PBE0-D3(BJ) run on gas-phase reaction V(NEtMe)4 → V(NEtMe)3 + NEtMe finished: V-N bond distance to the departing ligand in the reactant complex = 1.861 angstrom, Wiberg-Mayer bond order to the leaving group (total) = 0.93, relaxed force constant of the breaking bond = 317 N/m, Bader fragment charge of the leaving ligand before dissociation = -0.49 e, non-ZPE-corrected dissociation energy to fragments in their unrelaxed geometries = 321 kJ mol⁻¹